First-principles data

- LaYRuCu [F-43m], (110) surface, 7.3 Å film: vdW-DF3-opt1 work function 3.4 eV